When monoclinic HfO<sub>2</sub> (P21/c) alloyed with Al and Nb at 6.25% and 6.25% of the metal sites, respectively (clamped to the polar phase's (001) plane at +2% biaxial strain, in its own lowest orientation, one quasi-random Hf28Al2Nb2O64 cell) is calculated with r2SCAN+rVV10, the density ρ is 9.563 g/cm³ and the effective polar optical phonon frequency is 339 1/cm.

We ran rev-vdW-DF2 on solid Zn(C9H16NO2)2 (C9H16NO2 has SMILES CCOC([O-])=CC(C)=NC(C)C) (molecular crystal, space group P21/c, 4 formula units per primitive cell) and found that its density ρ is 1.300 g/cm³ and its lattice parameter (unique axis) is 14.023 Å.

We ran r2SCAN+rVV10 on tetragonal P42/nmc Hf<sub>0.5</sub>Zr<sub>0.5</sub>O<sub>2</sub> with Ga substituting 6.25% of the cation sites and charge-compensating vacancies on 1.56% of the O sites (clamped to the polar phase's (111) plane at -1% biaxial strain, in its own lowest orientation, one quasi-random Hf15Zr15Ga2O63 cell) (remark: the tetragonal cell is distorted, and is tetragonal only on average) and found that its density ρ is 8.121 g/cm³ and its effective polar optical phonon frequency is 231 1/cm.

When randomly placed Si vacancies in scandium monosilicide (ScSi) [Cmcm] (6.2 per 100 lattice sites, or 12% of the Si sites) is calculated with PBEsol, the density ρ is 3.31 g/cm³ and the (V − V<sub>perfect</sub>)/V<sub>perfect</sub> at equal number of lattice sites (uncertainty ≥ 0.5 pp) is -1.2 %.

When randomly placed interstitial C atoms in tungsten silicide (WSi<sub>2</sub>) [I4/mmm] (12.2 per 100 lattice sites) is calculated with PBEsol (remark: the interstitials may not be on their most stable site; a cell changed shape, which a film might not allow), the density ρ is 9.29 g/cm³ and the (V − V<sub>perfect</sub>)/V<sub>perfect</sub> at equal number of lattice sites (uncertainty ≥ 0.5 pp) is 9.1 %.

We ran r2SCAN+rVV10 on monoclinic (P21/c) HfO2 with Sc on 12.5% of the cation sites and Nb on 12.5% of the cation sites (stress-free, one quasi-random Hf24Sc4Nb4O64 cell) and found that its density ρ is 8.988 g/cm³ and its effective polar optical phonon frequency is 343 1/cm.

We ran PBEsol on randomly placed V atoms on Si sites in vanadium disilicide (VSi<sub>2</sub>) [P6<sub>2</sub>22] (12.2 per 100 lattice sites, or 18% of the Si sites) and found that its density ρ is 5.06 g/cm³ and its (V − V<sub>perfect</sub>)/V<sub>perfect</sub> at equal number of lattice sites (uncertainty ≥ 0.5 pp) is 1.4 %.

When randomly placed Ge atoms on Si sites in cobalt disilicide (CoSi<sub>2</sub>) [Fm-3m] (5.8 per 100 lattice sites, or 9% of the Si sites) is calculated with PBEsol, the density ρ is 5.37 g/cm³ and the (V − V<sub>perfect</sub>)/V<sub>perfect</sub> at equal number of lattice sites (uncertainty ≥ 0.5 pp) is 1.2 %.

We ran r2SCAN+rVV10 on GaN (wurtzite), Sc content 16.7% of all cation sites, adjacent basal planes filled in turn by Sc (stress-free, Ga40Sc8N48 cell) and found that its density ρ is 5.604 g/cm³, its effective IR-active phonon frequency for E ⊥ c is 545 1/cm and its effective frequency of polar phonons polarised along c is 519 1/cm.

When amorphous Pd78Cu6Si16 is calculated with r²SCAN (remark: not checked against measurements; a learned potential made the glass), the density is 10.33 g/cm³ and the rough bulk modulus is 170 GPa.

We ran PBEsol on randomly placed Al vacancies in Al3 Li1 [Pm-3m] (5.8 per 100 lattice sites, or 8% of the Al sites) and found that its density ρ is 2.14 g/cm³ and its (V − V<sub>perfect</sub>)/V<sub>perfect</sub> at equal number of lattice sites (uncertainty ≥ 0.5 pp) is -1.0 %.

We ran r2SCAN+rVV10 on wurtzite GaN alloyed with Sc at 58.3% of the cation sites (stress-free, one quasi-random Sc28Ga20N48 cell) and found that its density ρ is 4.538 g/cm³, its effective IR-active phonon frequency for E ⊥ c is 537 1/cm and its effective frequency of polar phonons polarised along c is 359 1/cm.

When tetragonal P42/nmc HfO<sub>2</sub> with Y and Ta substituting 6.25% and 6.25% of the cations, respectively (clamped to the polar phase's (001) plane at -2% biaxial strain, in its own lowest orientation, one quasi-random Hf28Y2Ta2O64 cell) is calculated with r2SCAN+rVV10 (remark: the tetragonal cell is distorted, and is tetragonal only on average), the density ρ is 10.244 g/cm³ and the effective polar optical phonon frequency is 250 1/cm.

We ran r2SCAN+rVV10 on tetragonal (P42/nmc) ZrO2 with Yb on 12.5% of the cation sites and compensating vacancies on 3.12% of the O sites (stress-free, one quasi-random Zr28Yb4O62 cell) and found that its density ρ is 6.532 g/cm³ and its effective polar optical phonon frequency is 250 1/cm.

We ran r2SCAN+rVV10 on wurtzite AlN alloyed with B at 8.33% of the cation sites ((0001) film at -1% biaxial strain, one quasi-random Al44B4N48 cell) and found that its density ρ is 3.355 g/cm³, its effective IR-active phonon frequency for E ⊥ c is 694 1/cm and its effective frequency of polar phonons polarised along c is 629 1/cm.

We ran r2SCAN+rVV10 on tetragonal (P42/nmc) HfO2 with Mg on 3.12% of the cation sites and compensating vacancies on 1.56% of the O sites (clamped to the polar phase's (111) plane at +1% biaxial strain, in its own lowest orientation, one quasi-random Hf31MgO63 cell) (remark: the tetragonal cell is distorted, and is tetragonal only on average) and found that its density ρ is 10.256 g/cm³ and its effective polar optical phonon frequency is 213 1/cm.

We ran r2SCAN+rVV10 on polar orthorhombic (Pca21) Hf<sub>0.5</sub>Zr<sub>0.5</sub>O<sub>2</sub> with Sn on 6.25% of the cation sites ((001) film at 0% biaxial strain, one quasi-random Hf15Zr15Sn2O64 cell) and found that its density ρ is 8.218 g/cm³ and its effective polar optical phonon frequency is 307 1/cm.

We ran r2SCAN+rVV10 on Li-substituted wurtzite ZnO, 8.33% on cation sites, with 4.17% of O sites vacant to compensate (stress-free, one quasi-random Zn44Li4O46 cell) and found that its density ρ is 5.365 g/cm³, its effective IR-active phonon frequency for E ⊥ c is 402 1/cm and its effective frequency of polar phonons polarised along c is 388 1/cm.

When randomly placed Lu vacancies in Al2 Lu1 [Fd-3m] (5.9 per 100 lattice sites, or 18% of the Lu sites) is calculated with PBEsol, the density ρ is 5.85 g/cm³ and the (V − V<sub>perfect</sub>)/V<sub>perfect</sub> at equal number of lattice sites (uncertainty ≥ 0.5 pp) is -1.1 %.

We ran r2SCAN+rVV10 on m-phase Hf<sub>0.5</sub>Zr<sub>0.5</sub>O<sub>2</sub> with P21/c symmetry (clamped to the polar phase's (001) plane at +1% biaxial strain, in its own lowest orientation, one quasi-random Hf16Zr16O64 cell) and found that its density ρ is 7.964 g/cm³ and its effective polar optical phonon frequency is 338 1/cm.

When Sr-doped m-Hf<sub>0.5</sub>Zr<sub>0.5</sub>O<sub>2</sub> (P21/c), 3.12 cat% Sr, with 1.56% compensating O vacancies (clamped to the polar phase's (001) plane at -2% biaxial strain, in its own lowest orientation, one quasi-random Zr16Hf15SrO63 cell) is calculated with r2SCAN+rVV10, the density ρ is 8.020 g/cm³ and the effective polar optical phonon frequency is 359 1/cm.

When polar orthorhombic (Pca21) HfO2 with In on 6.25% of the cation sites and compensating vacancies on 1.56% of the O sites ((111) film at 0% biaxial strain, one quasi-random Hf30In2O63 cell) is calculated with r2SCAN+rVV10, the density ρ is 10.269 g/cm³ and the effective polar optical phonon frequency is 308 1/cm.

We ran r2SCAN+rVV10 on Y-doped m-ZrO<sub>2</sub> (P21/c), 6.25 cat% Y, with 1.56% compensating O vacancies (clamped to the polar phase's (111) plane at +3% biaxial strain, in its own lowest orientation, one quasi-random Zr30Y2O63 cell) and found that its density ρ is 5.851 g/cm³ and its effective polar optical phonon frequency is 333 1/cm.

When randomly placed Ti atoms on Hf sites in hafnium(III) nitride (HfN) [Fm-3m] (12.0 per 100 lattice sites, or 24% of the Hf sites) is calculated with PBEsol, the density ρ is 12.3 g/cm³ and the (V − V<sub>perfect</sub>)/V<sub>perfect</sub> at equal number of lattice sites (uncertainty ≥ 0.5 pp) is -3.6 %.